Simulation summary

Task: estimate the r2SCAN+rVV10 result for Li incorporated on the Ru sublattice in Ba2LaRuO6 (R-3) (1/4 substitution) (remark: not the ground state; doubtful: the moment doesn't fit the electron count, so bands are partly filled on this k-mesh).
Answer: calculated gap between filled and empty levels 0.000 eV

Q: What does r2SCAN+D3(BJ) give for Nb incorporated on the Zr sublattice (next to 4 S and 2 Se) in ZrSSe (Pm) (1/8 substitution)?
A: The calculated gap between filled and empty levels is 0.000 eV.

Task: estimate the LDA result for Cd incorporated on the Ag sublattice in BaAgSb (P6_3/mmc) (1/8 substitution).
Answer: calculated gap between filled and empty levels 0.000 eV

Q: What does HSE06 give for Be incorporated on the O sublattice in tetragonal BaO2 (I4/mmm) (1/32 substitution)?
A: The calculated gap between filled and empty levels is 1.965 eV.

Q: What does DSH give for a neutral Al monovacancy (site 3 of 3) in InGaAl3N5 (Cm) (30-atom host supercell)?
A: The calculated gap between filled and empty levels is 1.343 eV, the net spin moment of the cell is 3 μB and the largest spin moment on one atom is 0.617 μB.

Task: estimate the LDA result for Pb substituting for In in InAl3BAs5 (R3m) (1 in 4).
Answer: calculated gap between filled and empty levels 0.000 eV

Q: What does HSE06 give for Zn incorporated on the Al sublattice (site 1 of 2) in YScAlN3 (P3m1) (1/8 substitution)?
A: The calculated gap between filled and empty levels is 0.000 eV.

Task: estimate the HSE06 result for N incorporated on the O sublattice (3-fold site) in SrTi2Nb2O6 (Cmmm) (1/18 substitution).
Answer: calculated gap between filled and empty levels 0.000 eV

Task: estimate the GFN1-xTB (tight binding) result for Ge5Si7 (Pmm2).
Answer: calculated gap between filled and empty levels 0.175 eV

Q: What does LDA give for Ca3AsP2 (P-62m)?
A: The calculated gap between filled and empty levels is 0.159 eV.

Task: estimate the LDA result for Pb incorporated on the Sb sublattice in ScTl2SbTe4 (P2/m) (1/4 substitution).
Answer: calculated gap between filled and empty levels 0.000 eV

Q: What does PBEsol give for TaPd23Sn8 (P4/mmm)?
A: The calculated gap between filled and empty levels is 0.000 eV.

Task: estimate the HSE06 result for neutral antisite S on the Mo sublattice (next to 6 S) in Mo3Re2S7Te3 (Cm) (30-atom host supercell).
Answer: calculated gap between filled and empty levels 0.144 eV

Q: What does LDA give for Re incorporated on the Ge sublattice in Ge2As2Te5 (P-3m1) (12.5% Re doping) (remark: doubtful: the moment doesn't fit the electron count, so bands are partly filled on this k-mesh)?
A: The calculated gap between filled and empty levels is 0.000 eV.

Task: estimate the DSH result for Si incorporated on the Al sublattice (site 5 of 6) in InGaAl6N8 (P3m1) (16.7% Si doping).
Answer: calculated gap between filled and empty levels 0.000 eV

Q: What does HSE06 give for Sc3Al3SiN5 (Cm) (middle pair)?
A: The calculated gap between filled and empty levels is 0.000 eV.

Q: What does mTASK give for Sb substituting for Se in TeOSe (P21/m) (1 in 8)?
A: The calculated gap between filled and empty levels is 0.957 eV.

Task: estimate the HSE06 result for Ga substituting for Zn (next to 4 S) in Mg2Zn2S3Se (R3m) (1 in 8).
Answer: calculated gap between filled and empty levels 0.000 eV

Q: What does WC give for Cu2ZnGeTe4 (I-42m)?
A: The calculated gap between filled and empty levels is 0.000 eV and the calculated widest gap near the Fermi level is 0.286 eV.

Task: estimate the r2SCAN result for In incorporated on the Zn sublattice in Zn2Sn2PSb3 (C2) (1/8 substitution).
Answer: calculated gap between filled and empty levels 0.000 eV

Q: What does LDA give for P incorporated on the Se sublattice (site 3 of 4) in a sheet of VPtSe4 (3.12% P doping) (remark: doubtful: the moment doesn't fit the electron count, so bands are partly filled on this k-mesh)?
A: The calculated gap between filled and empty levels is 0.000 eV.

Q: What does DD-r2SCANH give for a neutral Mg monovacancy (site 2 of 4) in Mg4Sn3Ge3O16 (P3m1) (26-atom host supercell) (remark: doubtful: the k-mesh, or the interpolation on it, may be too coarse)?
A: The calculated gap between filled and empty levels is 0.647 eV.

Task: estimate the SCAN result for KAgF4 (I4/mcm).
Answer: calculated gap between filled and empty levels 2.433 eV

Q: What does HISS give for Mg substituting for Na in NaLa2RuO6 (P21/c) (1 in 4) (remark: not the ground state)?
A: The calculated gap between filled and empty levels is 2.319 eV, the net spin moment of the cell is 11 μB and the largest spin moment on one atom is 1.911 μB.